With vdW-DF3-opt1, we obtain for tantalum at the molybdenum position (TaMo) in ordered W0.875Mo0.125 (space group R-3m) (1 in every 4 substituted) (remark: doubtful: it includes the strain energy of another functional's geometry) an energy of substitution of -0.5 eV.
With PET-MAD-S 1.6 (machine-learned potential), we obtain for tellurium at the selenium position (TeSe) (next to 1 Pt and 2 Ti) in PtS2Se2Ti (space group Pm) (1 in every 8 substituted) (remark: doubtful: it includes the strain energy of another functional's geometry) an energy of substitution of 0.3 eV.
Calculations on iridium at the arsenic position (IrAs) (site 3 of 4) in AsS2 (space group P2_1) (1 in every 8 substituted) with r2SCAN+rVV10 yield an energy of substitution of 0.7 eV.
Calculations on bismuth at the silicon position (BiSi) in diiron silicide (space group P-3m1) (1 in every 12 substituted) with DFT-PBEsol yield an energy of substitution of 4.8 eV.
With r2SCAN+rVV10, we obtain for Mo substituting for Ti (site 1 of 7) in Ti7WC6N2 (space group Pm) (1 in 14) an energy of substitution of 2.1 eV.
Calculations on Pb substituting for Sn (next to 4 Ge) in Sn2Ge9Si (space group Cm) (1 in 4) with DFT (r2SCAN) yield an energy of substitution of 0.6 eV.
With hybrid DFT (HSE06), we obtain for Hf substituting for Zr (4-fold site) in Zr4GaC2 (space group Cmcm) (1 in 24) an energy of substitution of 0.1 eV.
With rVV10, we obtain for bismuth at the tin position (BiSn) (site 1 of 3) in PtS5Sn3Te3 (space group Cm) (1 in every 6 substituted) an energy of substitution of 0.6 eV.
With PET-MAD-S 1.6 (machine-learned potential), we obtain for gallium at the indium position (GaIn) in Cu4InPd (space group F-43m) (1 in every 4 substituted) an energy of substitution of 0.3 eV.
Calculations on silicon at the aluminum position (SiAl) in AlCrS4Zn (space group Imma) (1 in every 4 substituted) with MS-PBEl (remark: doubtful: it includes the strain energy of another functional's geometry) yield an energy of substitution of 2.5 eV.
With DFT-PBEsol, we obtain for gallium at the antimony position (GaSb) in Au2Sb (space group P6_3/mmc) (1 in every 8 substituted) an energy of substitution of -0.3 eV.
With DFT (r2SCAN), we obtain for Y substituting for La in a sheet of LaFI2 (1 in 9) an energy of substitution of 0.7 eV.
Calculations on lead at the tin position (PbSn) in IrSn2Zr6 (space group P-62m) (1 in every 6 substituted) with DFT (LDA) (remark: doubtful: it includes the strain energy of another functional's geometry) yield an energy of substitution of 0.7 eV.
With DFT (r2SCAN), we obtain for zirconium at the titanium position (ZrTi) in CrGe2Ti2 (space group P4/mbm) (1 in every 12 substituted) an energy of substitution of -0.1 eV.
With DFT-PBEsol, we obtain for copper at the palladium position (CuPd) in AuPdTi6 (space group Pm-3) (1 in every 4 substituted) an energy of substitution of 1.2 eV.
Calculations on I substituting for Cl in Ba2AuO2Cl (space group R-3m) (1 in 7) with r2SCAN+D3(BJ)-ATM yield an energy of substitution of 1.2 eV.